DFT results

With rigid-ion Morse (force field), we obtain for Ruddlesden-Popper Ba2ZrO4 (space group I4/mmm) (-1.5% biaxial strain in the (001) plane) (remark: without LO-TO splitting) a maximum zone-center phonon frequency (no LO-TO splitting) of 941 cm-1. With DFT (r2SCAN), we obtain for Ag2 As1 P1 Sr2 (space group P-6m2) (pressurized to 3 GPa) (remark: without LO-TO splitting) a maximum zone-center phonon frequency (no LO-TO splitting) of 238 cm-1.